Calculated properties

Gd-doped polar orthorhombic Hf$_{0.5}$Zr$_{0.5}$O$_{2}$ (Pca2₁) with Gd on 6.25% of cation sites and charge-compensating vacancies on 1.56% of O sites, (111) film, -1% epitaxial strain, one Hf$_{15}$Zr$_{15}$Gd$_{2}$O$_{63}$ SQS supercell by r2SCAN (remark: not checked against measurements) → mean static permittivity (at fixed strain) 23.1, static permittivity normal to the film (at fixed strain) 23.5, mean optical permittivity 4.82, static permittivity along the long axis a (at fixed strain) 20.0, static permittivity along b (at fixed strain) 24.4, static permittivity along the polar axis c (at fixed strain) 24.9
rutile TiO$_{2}$/HfO$_{2}$ (100) superlattice, 1 and 3 cation planes in turn, stress-free, space group P2, the ideal rutile cell's axes, single domain at 0 K and fixed strain by r2SCAN+rVV10 with PBEsol's Born charges and ε∞ (remark: this method missed its lab check; undoped rutile TiO2 comes out much too soft) → mean static permittivity 27.6, static permittivity normal to the layers 27.9, static permittivity along a 27.9, static permittivity along b 28.8, static permittivity along c 26.0
polar orthorhombic (Pca21) HfO2 with Y on 6.25% of the cation sites and Nb on 6.25% of the cation sites, (001) film at +2% biaxial strain, one quasi-random Hf28Y2Nb2O64 cell by r2SCAN+rVV10 (remark: not checked against measurements) → mean static permittivity (at fixed strain) 24.7, static permittivity normal to the film (at fixed strain) 25.0, mean optical permittivity 4.79, static permittivity along the long axis a (at fixed strain) 20.8, static permittivity along b (at fixed strain) 28.5, static permittivity along the polar axis c (at fixed strain) 25.0
Tb-doped polar orthorhombic HfO$_{2}$ (Pca2₁) with Tb on 12.5% of cation sites and charge-compensating vacancies on 3.12% of O sites, cell and ions relaxed to zero stress, single Hf$_{28}$Tb$_{4}$O$_{62}$ SQS cell by r2SCAN → mean static permittivity (at fixed strain) 22.4, static permittivity along the long axis a (at fixed strain) 19.6, static permittivity along b (at fixed strain) 23.0, static permittivity along the polar axis c (at fixed strain) 24.6
monoclinic (P21/c) HfO2 with Gd on 6.25% of the cation sites and compensating vacancies on 1.56% of the O sites, clamped to the polar phase's (111) plane at -2% biaxial strain, in its own lowest orientation, one quasi-random Hf30Gd2O63 cell by PBEsol (remark: not checked against measurements; the monoclinic phase is strongly distorted) → mean static permittivity (at fixed strain) 22.2, static permittivity normal to the film (at fixed strain, with its long axis at about 55° to the film's normal, its twofold axis at about 55° to the film's normal and the normal within its acute angle) 22.7, mean optical permittivity 4.92, lowest principal static permittivity (at fixed strain) 17.4, middle principal static permittivity (at fixed strain) 21.6, highest principal static permittivity (at fixed strain) 27.7
Ce-substituted HfO$_{2}$ with the tetragonal P42/nmc structure and an Ce cation fraction of 3.12%, cell and ions relaxed to zero stress, single Hf$_{31}$CeO$_{64}$ SQS cell by PBEsol (remark: the same calculation in r2SCAN+rVV10 missed its lab check; functionals disagree widely) → mean static permittivity (at fixed strain) 81.5, lowest principal static permittivity (at fixed strain) 18.7, middle principal static permittivity (at fixed strain) 110.4, highest principal static permittivity (at fixed strain) 115.3
Tm-doped polar orthorhombic HfO$_{2}$ (Pca2₁) with Tm on 12.5% of cation sites and charge-compensating vacancies on 3.12% of O sites, cell and ions relaxed to zero stress, single Hf$_{28}$Tm$_{4}$O$_{62}$ SQS cell by LDA → mean static permittivity (at fixed strain) 22.6, static permittivity along the long axis a (at fixed strain) 19.6, static permittivity along b (at fixed strain) 22.9, static permittivity along the polar axis c (at fixed strain) 25.5
periodic anatase TiO$_{2}$/HfO$_{2}$ (100) heterostructure, 1 and 1 cation planes in turn, stress-free, space group P21/m, the ideal anatase cell's axes, single domain at 0 K and fixed strain by LDA (remark: the same calculation in r2SCAN+rVV10 missed its lab check) → mean static permittivity 28.5, static permittivity normal to the layers 26.4, static permittivity along a 26.7, static permittivity along b 41.8, static permittivity along c 16.8
anatase TiO2 with 1 C for Ti in 8 formula units, stress-free, space group P1, the ideal anatase cell's axes a ≤ b, single domain at 0 K and fixed strain by r2SCAN+rVV10 with PBEsol's Born charges and ε∞ (remark: this method missed its lab check; the cell is polar, so this may be a frozen ferroelectric's response) → mean static permittivity 32.5, static permittivity along a 34.6, static permittivity along b 41.0, static permittivity along c 21.8
rutile TiO$_{2}$/SnO$_{2}$ (001) superlattice, cation planes per layer: 2/1, stress-free, SG P21/c, axes: ideal rutile with a ≤ b, single domain, const. strain, T = 0 K by PBEsol (remark: the same calculation in r2SCAN+rVV10 missed its lab check; the rutile cell can't hold a distortion that may lower it; undoped rutile TiO2 comes out much too soft) → mean static permittivity 52.3, static permittivity normal to the layers 47.4, static permittivity along a 49.8, static permittivity along b 59.7, static permittivity along c 47.4
monoclinic P21/c Hf$_{0.5}$Zr$_{0.5}$O$_{2}$ with 6.25% cation-site Ho doping and 1.56% of O sites vacant for charge compensation, cell and ions relaxed to zero stress, single Hf$_{15}$Zr$_{15}$Ho$_{2}$O$_{63}$ SQS cell by LDA → mean static permittivity (at fixed strain) 18.0, lowest principal static permittivity (at fixed strain) 15.2, middle principal static permittivity (at fixed strain) 18.6, highest principal static permittivity (at fixed strain) 20.3
monoclinic (P21/c) Hf0.5Zr0.5O2 with La on 18.8% of the cation sites and compensating vacancies on 4.69% of the O sites, stress-free, one quasi-random Hf13Zr13La6O61 cell by HSE06 (remark: the monoclinic phase is strongly distorted) → mean static permittivity (at fixed strain) 20.3, lowest principal static permittivity (at fixed strain) 17.5, middle principal static permittivity (at fixed strain) 20.4, highest principal static permittivity (at fixed strain) 23.1